wz-AlN with a cation-site Y concentration of 16.7%, 0 GPa, Al40Y8N48 quasirandom supercell, single configuration, one polar domain | DFT-LDA (remark: not checked against measurements) | piezoelectric constant e33: 1.98 C/m² | piezoelectric constant e31: -0.81 C/m² | piezoelectric constant e15: -0.43 C/m² | piezoelectric constant e31,f of a clamped film: -1.69 C/m²
lanthanum-doped wurtzite ZnO (8.33% of the cation sites) with 4.17% compensating cation vacancies, 0 GPa, Zn42La4O48 quasirandom supercell, single configuration, one polar domain | HSE (remark: not checked against measurements) | piezoelectric constant e33: 1.10 C/m² | piezoelectric constant e31: -0.38 C/m² | piezoelectric constant e15: -0.20 C/m² | piezoelectric constant e31,f of a clamped film: -0.87 C/m²
wurtzite GaN co-doped with Zn (8.33% of cation sites) and Ge (8.33% of cation sites), 0 GPa, Ga40Zn4Ge4N48 quasirandom supercell, single configuration, one polar domain | r²SCAN (remark: not checked against measurements) | piezoelectric constant e33: 0.68 C/m² | piezoelectric constant e31: -0.41 C/m² | piezoelectric constant e15: -0.27 C/m² | piezoelectric constant e31,f of a clamped film: -0.57 C/m²
Pca2_1 HfO2:(La,Y) with 6.25% La and 6.25% Y on the cation sublattice and 3.12% charge-compensating V_O on the O sublattice, mechanically free, single Hf28La2Y2O62 SQS, monodomain, long axis as 1, polarization as 3, sign of P taken from the fluorite reference | r²SCAN+rVV10 (remark: not checked against measurements) | piezoelectric constant e33: -0.99 C/m² | piezoelectric constant e31: -0.29 C/m² | piezoelectric constant e32: -1.08 C/m² | piezoelectric constant e15: 0.03 C/m² | piezoelectric constant e24: 0.80 C/m²
wurtzite AlN co-doped with In (16.7% of cation sites) and Gd (16.7% of cation sites), 0 GPa, Al32In8Gd8N48 quasirandom supercell, single configuration, one polar domain | r²SCAN (remark: not checked against measurements) | piezoelectric constant e33: 1.46 C/m² | piezoelectric constant e31: -0.60 C/m² | piezoelectric constant e15: -0.40 C/m² | piezoelectric constant e31,f of a clamped film: -1.17 C/m²
wz-Ga0.75Sc0.25N with a cation-site In concentration of 2.08%, 0 GPa, Ga35Sc12InN48 quasirandom supercell, single configuration, one polar domain | HSE (remark: not checked against measurements) | piezoelectric constant e33: 1.44 C/m² | piezoelectric constant e31: -0.49 C/m² | piezoelectric constant e15: -0.26 C/m² | piezoelectric constant e31,f of a clamped film: -1.12 C/m²
Pca2₁ HfO2 with 3.12% Te on the cation sites, mechanically free, single Hf31TeO64 SQS, monodomain, long axis as 1, polarization as 3, sign of P taken from the fluorite reference | HSE (remark: not checked against measurements) | piezoelectric constant e33: -1.13 C/m² | piezoelectric constant e31: -1.84 C/m² | piezoelectric constant e32: -1.30 C/m² | piezoelectric constant e15: -0.31 C/m² | piezoelectric constant e24: 0.53 C/m²
w-AlN with Zn at 12.5% of the metal sites and charge-balancing vacancies at 4.17% of the N sites, 0 GPa, Al42Zn6N46 quasirandom supercell, single configuration, one polar domain | HSE (remark: not checked against measurements) | piezoelectric constant e33: 1.44 C/m² | piezoelectric constant e31: -0.55 C/m² | piezoelectric constant e15: -0.32 C/m² | piezoelectric constant e31,f of a clamped film: -0.99 C/m²